Computed values

Nb₃S₅Se (No. 156), on the lattice of Re3S5Se
functional: r2SCAN+D3(BJ)
mean NN distance: 2.465 Å
avg. NN distance at the Nb site (6 neighbors): 2.474 Å

Ga₃In₂P₄Sb (No. 160), -4.5% uniaxial strain along [11-20], other dimensions held
functional: r2SCAN
mean NN distance: 2.399 Å
d_min(In–first shell): 2.483 Å
longest In bond length in the first coordination shell: 2.537 Å

Mg₂S₂SeTeZn₂ (No. 6), on the lattice of Mg2Cd2S2TeSe
functional: HSE06
mean NN distance: 2.548 Å
avg. NN distance at the Zn site (4 neighbors): 2.581 Å

V3Cr5 (P4/mmm), +2% biaxial strain in the (110) plane, other dimensions held
functional: r2SCAN
mean NN distance: 2.477 Å
d_min(V–first shell): 2.503 Å
longest V bond length in the first coordination shell: 2.584 Å